Computed values

r2SCAN meta-GGA run on NiPdZn₆ (space group P4/mmm, No. 123) finished: C_abs/V of a small sphere in water (400–700 nm) = 20 μm²/μm³, C_abs/V of a small sphere in water (700–1350 nm) = 3.6 μm²/μm³
r2SCAN meta-GGA run on CaScCu₂Ga₂ (space group P3̄m1, No. 164) finished: C_abs/V of a small sphere in water (400–700 nm) = 19 μm²/μm³, C_abs/V of a small sphere in water (700–1350 nm) = 6.3 μm²/μm³
r2SCAN meta-GGA run on Sc₄IrPd₂Zn (space group R3̄m, No. 166) finished: C_abs/V of a small sphere in water (400–700 nm) = 25 μm²/μm³, C_abs/V of a small sphere in water (700–1350 nm) = 7.6 μm²/μm³
r2SCAN meta-GGA run on TaGe (space group Immm, No. 71) finished: C_abs/V of a small sphere in water (400–700 nm) = 12 μm²/μm³, C_abs/V of a small sphere in water (700–1350 nm) = 4.2 μm²/μm³
r2SCAN meta-GGA run on Ti₃Ta₂Mn₃ (space group Immm, No. 71) finished: C_abs/V of a small sphere in water (400–700 nm) = 13 μm²/μm³, C_abs/V of a small sphere in water (700–1350 nm) = 5.6 μm²/μm³
r2SCAN meta-GGA run on LaAu₂AlSi (space group P4/nmm, No. 129) finished: C_abs/V of a small sphere in water (400–700 nm) = 17 μm²/μm³, C_abs/V of a small sphere in water (700–1350 nm) = 8.5 μm²/μm³
r2SCAN meta-GGA run on Y3Pd5Al (space group Imma) finished: C_abs/V of a small sphere in water (400–700 nm) = 22 μm²/μm³, C_abs/V of a small sphere in water (700–1350 nm) = 6.0 μm²/μm³
r2SCAN+rVV10 run on Ge₅Te₆ (space group C2/m, No. 12) finished: C_abs/V of a small sphere in water (400–700 nm) = 9.1 μm²/μm³, C_abs/V of a small sphere in water (700–1350 nm) = 2.8 μm²/μm³
r2SCAN meta-GGA run on Co₃Al (space group Fm3̄m, No. 225) finished: C_abs/V of a small sphere in water (400–700 nm) = 21 μm²/μm³, C_abs/V of a small sphere in water (700–1350 nm) = 4.4 μm²/μm³
r2SCAN meta-GGA run on Zr₄ZnC₂ (space group Cmcm, No. 63) finished: C_abs/V of a small sphere in water (400–700 nm) = 15 μm²/μm³, C_abs/V of a small sphere in water (700–1350 nm) = 7.3 μm²/μm³
r2SCAN meta-GGA run on TiCrGe (space group P-62m) finished: C_abs/V of a small sphere in water (400–700 nm) = 13 μm²/μm³, C_abs/V of a small sphere in water (700–1350 nm) = 4.7 μm²/μm³
r2SCAN+rVV10 run on AgInSe₂ (AISe) (space group R3m, No. 160) finished: C_abs/V of a small sphere in water (400–700 nm) = 7.4 μm²/μm³, C_abs/V of a small sphere in water (700–1350 nm) = 3.2 μm²/μm³